First-principles data

Crystal & Symmetry & Case & Theory & Remark & Result \\
\hline
Ta$_{4}$GaGeC$_{2}$ & P-6m2, hexagonal & - & DFT-r2SCAN & - & density of electronic states g(E) within roughly 0.2 eV on either side of the Fermi level 0.353 states/eV per atom \\
HfZr$_{2}$STe$_{5}$ & Cm, monoclinic & freestanding sheet, 2-layer stack & HSE03 & - & density of electronic states g(E) within roughly 0.2 eV on either side of the Fermi level 0.159 states/eV per atom \\
VTlF2 & - & (11-20) film, about 10 Å thick (on the ordered crystal's own axes), with Ga for the outermost Tl & DFT-r2SCAN & doubtful & density of electronic states g(E) within roughly 0.2 eV on either side of the Fermi level 0.167 states/eV per atom; spin polarisation near the Fermi level 10.25 % \\
HfMo$_{2}$Ga$_{2}$ & - & film, in (100) orientation,, ~10 Å thick, indexed on the ordered crystal's axes, outermost Ga replaced by In & BEEF-vdW & - & density of electronic states g(E) within roughly 0.2 eV on either side of the Fermi level 0.789 states/eV per atom \\
Mg$_{7}$Sn & I4/mmm, tetragonal & (100) facet, slab thickness = 8.9 Å & BEEF-vdW & doubtful & density of electronic states g(E) within roughly 0.2 eV on either side of the Fermi level 0.441 states/eV per atom \\
Sr$_{3}$PdP$_{4}$ & Immm, orthorhombic & (100) facet, slab thickness = 11.5 Å & r2SCAN+SOC & - & density of electronic states g(E) within roughly 0.2 eV on either side of the Fermi level 0.500 states/eV per atom \\
Ag$_{4}$Cu & Pmmm, orthorhombic & (110) facet, slab thickness = 4.5 Å & r2SCAN+SOC & doubtful & density of electronic states g(E) within roughly 0.2 eV on either side of the Fermi level 0.352 states/eV per atom \\
NiCu$_{2}$Al$_{2}$ & Cm, monoclinic & - & DFT-HSE06 & - & density of electronic states g(E) within roughly 0.2 eV on either side of the Fermi level 0.219 states/eV per atom \\
Zr$_{5}$TiZn$_{4}$ & P4/mmm, tetragonal & (110) facet, slab thickness = 9.2 Å & DFT-HSE06 & - & density of electronic states g(E) within roughly 0.2 eV on either side of the Fermi level 0.570 states/eV per atom \\
BaCa$_{2}$Mg$_{2}$In$_{2}$ & R-3m, rhombohedral & (11-20) facet, slab thickness = 10.2 Å & DFT-r2SCAN & - & density of electronic states g(E) within roughly 0.2 eV on either side of the Fermi level 0.576 states/eV per atom \\
MgNiSi & Pnma & (010) surface, 9.9 Å film & DFT-HSE06 & - & density of electronic states g(E) within roughly 0.2 eV on either side of the Fermi level 0.306 states/eV per atom \\
Au3Ag8 & C2/m & (100) surface, 8.7 Å film & DFT-r2SCAN & doubtful & density of electronic states g(E) within roughly 0.2 eV on either side of the Fermi level 0.274 states/eV per atom \\
Mg$_{6}$Pt$_{2}$Ag & P-3m1, trigonal & (10-10) facet, slab thickness = 8.0 Å & DFT-HSE06 & doubtful & density of electronic states g(E) within roughly 0.2 eV on either side of the Fermi level 0.312 states/eV per atom \\
CrRh$_{3}$ & P6$_{3}$/mmc, hexagonal & (0001) facet, slab thickness = 8.4 Å & PBEsol+SOC & - & density of electronic states g(E) within roughly 0.2 eV on either side of the Fermi level 1.376 states/eV per atom; largest single-site spin moment (m$_{max}$) 2.767 μ_B; largest single-atom μ$_{orb}$ (magnitude) 0.025 μ_B \\
Mg4PdAu2 & R-3m & (0001) surface, 7.3 Å film & DFT (LDA) & doubtful & density of electronic states g(E) within roughly 0.2 eV on either side of the Fermi level 0.413 states/eV per atom \\
MgHfPtPd & F-43m & (110) surface, 6.8 Å film & HISS & - & density of electronic states g(E) within roughly 0.2 eV on either side of the Fermi level 0.493 states/eV per atom \\
MgV5Ru6 & Immm & (001) surface, 6.3 Å film & HSE12s & - & density of electronic states g(E) within roughly 0.2 eV on either side of the Fermi level 0.683 states/eV per atom \\
TiNb & - & film, in (110) orientation,, thickness ≈ 10 Å, Ta substituted for the outermost Nb & DFT (LDA) & - & density of electronic states g(E) within roughly 0.2 eV on either side of the Fermi level 1.752 states/eV per atom \\
Rh$_{2}$CoSe$_{6}$ & - & film, in (100) orientation,, ~9 Å thick, indexed on the ordered crystal's axes, outermost Se replaced by S & DFT-PBEsol & doubtful: the average over energy may be far from the value at the Fermi level itself, and can even change the other way & density of electronic states g(E) within roughly 0.2 eV on either side of the Fermi level 0.763 states/eV per atom \\
Y$_{2}$CuTe & Cmcm, orthorhombic & (010) facet, slab thickness = 11.2 Å & DFT-r2SCAN & - & density of electronic states g(E) within roughly 0.2 eV on either side of the Fermi level 0.611 states/eV per atom \\
Pd$_{8}$SbTe$_{2}$ & C2/m, monoclinic & (100) facet, slab thickness = 14.2 Å & DFT-PBEsol & - & density of electronic states g(E) within roughly 0.2 eV on either side of the Fermi level 0.433 states/eV per atom \\
Au$_{2}$InSn & R3m, rhombohedral & (11-20) facet, slab thickness = 5.9 Å & HISS & doubtful & density of electronic states g(E) within roughly 0.2 eV on either side of the Fermi level 0.299 states/eV per atom \\
HfAu5Zn4 & P4/mmm & - & DFT-HSE06 & - & density of electronic states g(E) within roughly 0.2 eV on either side of the Fermi level 0.315 states/eV per atom \\
CuSn$_{2}$ & Fm-3m, cubic & (111) facet, slab thickness = 14.8 Å & DFT-HSE06 & doubtful & density of electronic states g(E) within roughly 0.2 eV on either side of the Fermi level 0.401 states/eV per atom \\
La2RhSn4 & Amm2 & (110) surface, 6.5 Å film & optB88-vdW & - & density of electronic states g(E) within roughly 0.2 eV on either side of the Fermi level 0.466 states/eV per atom \\
LaTiIr2Ga & I-4m2 & (100) surface, 4.1 Å film & DFT-r2SCAN & - & density of electronic states g(E) within roughly 0.2 eV on either side of the Fermi level 0.916 states/eV per atom \\
Ni3Al & Pmmn & (001) surface, 8.6 Å film & DFT-PBEsol & - & density of electronic states g(E) within roughly 0.2 eV on either side of the Fermi level 1.288 states/eV per atom \\
Mg2La3In & P4/mmm & (101) surface, 14.8 Å film & MS-B86bl & - & density of electronic states g(E) within roughly 0.2 eV on either side of the Fermi level 1.063 states/eV per atom \\
TiGe2 & P6222 & (11-20) surface, 10.6 Å film & DFT-HSE06 & - & density of electronic states g(E) within roughly 0.2 eV on either side of the Fermi level 0.381 states/eV per atom \\
Mg$_{2}$LaZn$_{4}$ & I4/mmm, tetragonal & - & DFT-PBEsol & doubtful & density of electronic states g(E) within roughly 0.2 eV on either side of the Fermi level 0.427 states/eV per atom \\
Mg$_{4}$Rh$_{2}$SnGe & P-6m2, hexagonal & - & AM05 & - & density of electronic states g(E) within roughly 0.2 eV on either side of the Fermi level 0.355 states/eV per atom \\
Zr$_{2}$Mo$_{3}$Si$_{4}$ & P2$_{1}$/c, monoclinic & (010) facet, slab thickness = 13.4 Å & DFT-PBEsol & - & density of electronic states g(E) within roughly 0.2 eV on either side of the Fermi level 0.608 states/eV per atom \\